Computed values

1. Sn3GeSi2 (C222_1): SCAN volume 27.7 Å³/atom
2. cinnabar-type mercuric selenide, at 1 GPa: LDA lowest optical phonon at the zone centre (negative if imaginary) 31.07 cm⁻¹
3. Au8Li3 (C2/m): r²SCAN volume 16.5 Å³/atom
4. Y2Zn17 (R-3m), +2.4% biaxial strain in the (0001) plane: r²SCAN (remark: doubtful: two programs disagree under PBEsol) refractive index at 589 nm 4.035
5. TaW5Mo4 (P4/mmm), +3% biaxial strain in the (001) plane: GGA-PBEsol reflectance at 589 nm 58.70 %, refractive index at 589 nm 3.908, refractive index at 193 nm 1.040
6. HfSr2Se4 (P2_1/m): GGA-PBEsol volume 29.4 Å³/atom
7. Hf2CuCeN4 (Cmcm), +2.4% biaxial strain in the (001) plane, other dimensions held: r²SCAN (remark: doubtful: the cell isn't fully relaxed) net magnetic moment 0.10 μB/atom
8. Cd3Sn2Se3Te2 (R-3m), on the lattice of Sn2Ge3Se3Te2: r²SCAN density of states within about 0.2 eV of the Fermi level 0.149 states/eV per atom
9. palladium monosilicide (Pm-3m): GGA-PBEsol bulk modulus 173 GPa
10. Sr4Te3 (R-3m), -2.4% uniaxial strain along [1-100], other dimensions held: r²SCAN mean distance to the nearest neighbour 3.300 Å, shortest distance from Sr to its first shell of neighbours 3.294 Å, longest distance from Sr to its first shell of neighbours 3.330 Å
11. Co5Lu (P6/mmm): PET-OMat-S (machine-learned potential) lowest optical phonon at the zone centre (negative if imaginary) 69.55 cm⁻¹
12. InFe2Ti (P4/mmm), spins up-down-up-down: r²SCAN density of states within about 0.4 eV of the Fermi level 0.710 states/eV per atom, largest spin moment on one atom 2.439 μB
13. Hg2Cd5Se7 (R3m): MS-PBEl (remark: doubtful: it includes the strain energy of another functional's geometry) formation energy -0.47 eV/atom
14. TiMoRuCo3 (R3m): MACE-MPA-0 (machine-learned potential) volume 12.9 Å³/atom
15. BaBi2HfO6 (R3): r²SCAN (remark: doubtful) hole mass (harmonic mean over directions) 2.083 m_e
16. SbAl4PAs4 (R3m): LDA volume 23.8 Å³/atom
17. ordered NbSe0.5S0.5 (Pmm2), Pmm2 order with 25% unlike pairs: LDA density of states within about 0.4 eV of the Fermi level 0.674 states/eV per atom
18. tricobalt nitride (P6_322), spins ferromagnetic: r²SCAN density of states within about 0.2 eV of the Fermi level 0.951 states/eV per atom, spin polarisation near the Fermi level -69.14 %, largest spin moment on one atom 1.298 μB
19. InAl3P3As (Pmm2): PET-MAD-S 1.6 (machine-learned potential) formation energy -0.60 eV/atom
20. wolframite-type nickel(II) tungstate, spins parallel: HSE06 net magnetic moment 0.33 μB/atom
21. CdI2-type silicon disulfide, at 8 GPa: HSE06+D3 calculated band gap 1.83 eV
22. VMnCoCu (Pmmm): GGA-PBEsol (remark: doubtful) net magnetic moment 0.44 μB/atom
23. AuNaSe2 (C2/m): GGA-PBEsol lattice constant a 9.533 Å, lattice constant b 3.784 Å, lattice constant c 6.864 Å, density 6.081 g/cm³, mean distance to the nearest neighbour 2.615 Å, β of the conventional cell 123.5 °
24. La3Sb2Te (P63/mmc): r²SCAN density 6.173 g/cm³, mean distance to the nearest neighbour 3.237 Å, lattice constant a 4.607 Å, lattice constant c 23.05 Å, mean distance from the La site to its 6 nearest neighbours 3.283 Å
25. Ge6SSe4Te (Cm): HSE06 shortest distance from S to its first shell of neighbours 2.501 Å, longest distance from S to its first shell of neighbours 3.240 Å
26. Cu4Ni5Ge2Sb (P3m1): LDA calculated band gap 0.00 eV
27. Sc4Ac2O8IBr (I4/mmm): MACE-MPA-0+D3(BJ) (machine-learned potential) volume 17.1 Å³/atom
28. AgMoCl6 (R-3), +1% uniaxial strain along [1-100]: PET-OMat-S (machine-learned potential) volume 25.5 Å³/atom
29. BeHgMg2Te4 (P3m1): WC volume 30.8 Å³/atom
30. TiLi2Ag2S4 (C2): r²SCAN calculated band gap 1.87 eV
31. Cu3PbO2Se2 (Fmm2): r²SCAN volume 19.2 Å³/atom
32. C3H6N8 (P-1), at 1 GPa: rVV10 (remark: doubtful) hole mass (harmonic mean over directions) 2.695 m_e